We ran r2SCAN+rVV10 on one Y atom on free-standing graphene with a divacancy whose 4 rim atoms are replaced by N and O in turn (at the transition state for passing through) and found that its nearest-neighbour Y–C distance is 2.60 Å and its deformation energy, E_def, of the 2D sheet is 2.76 eV.